Computed values

SrCaCo4N4 in I422 / r2SCAN+rVV10 / computed bandgap energy 0.00 eV
Al₅Ga₃P₄As₄ in P1, No. 1 / HSE06 / computed bandgap energy 0.00 eV
CdZn₄Se₄Te in I4̄m2, No. 119, (100) surface, thickness t = 4.1 Å / r2SCAN / computed bandgap energy 2.33 eV
Zr₄Sn₂CN in P3̄m1, No. 164, (112̄0) surface, thickness t = 8.3 Å / r2SCAN+rVV10+SOC / computed bandgap energy 0.00 eV
La2Se3 in R-3c, (0001) surface, 6.5 Å film / PBEsol / computed bandgap energy 1.67 eV; vs expt.: bulk La2Se3 (I-43d): band gap 2.3 eV
NaGaO₂, (010)-oriented film, ~7 Å thick / r2SCAN / computed bandgap energy 3.01 eV
CuTeSeCl in P2₁/c, No. 14, ultrathin sheet, thickness of 3 layers / r2SCAN+D4 / computed bandgap energy 1.00 eV
Sc₈InS₄ in I4/m, No. 87, (101) surface, thickness t = 6.9 Å / r2SCAN / computed bandgap energy 0.00 eV
V2MoTe6 in C2/m / r2SCAN+D3(BJ) / computed bandgap energy 0.00 eV
Hf₄SbAsP₂ in P6̄m2, No. 187, (112̄0) surface, thickness t = 7.4 Å / r2SCAN / computed bandgap energy 0.00 eV
Sc₃HfCu₂ in P4/mmm, No. 123 / HSE06 / computed bandgap energy 0.00 eV
Mg₃ZrAu₂ in Pmc2₁, No. 26, (110) surface, thickness t = 8.1 Å / HSE06 / computed bandgap energy 0.00 eV
In₂SbBi in I4̄2d, No. 122, (110) surface, thickness t = 9.4 Å / PBEsol / computed bandgap energy 0.46 eV
Y₂ZnIn in P4/mmm, No. 123 / vdW-DF-cx / computed bandgap energy 0.00 eV
Hf₅AlPb₂, (101)-oriented film, approx. thickness 7 Å, Sn instead of the outermost Pb / TM / computed bandgap energy 0.00 eV
MnB in Cmcm, No. 63, (100) surface, thickness t = 8.7 Å / r2SCAN / computed bandgap energy 0.00 eV; vs expt.: bulk MnB (Pnma): band gap 0 eV (a metal, no gap)
Nb₂Sn in I4/mmm, No. 139 / HSE06 / computed bandgap energy 0.00 eV
Fe3As in P63/mmc, (0001) surface, 6.3 Å film / HSE03 / computed bandgap energy 0.00 eV
Cs₂PdH₂ in Pnnm, No. 58, (001) surface, thickness t = 10.8 Å / HISS+SOC / computed bandgap energy 2.40 eV
MoPt3 in I4/mmm, (100) surface, 3.9 Å film / HSE06 / computed bandgap energy 0.00 eV
IrPdGe in P4/nmm / r2SCAN / computed bandgap energy 0.00 eV
Zn₃Hg₂Se₂Te₃ in Cm, No. 8 / HSE06 / computed bandgap energy 1.04 eV
SnHg₃S₄ in P4̄3m, No. 215 / N12 / computed bandgap energy 0.54 eV
TlAuI6 in C2/m, (100) surface, 7.2 Å film / r2SCAN / computed bandgap energy 0.54 eV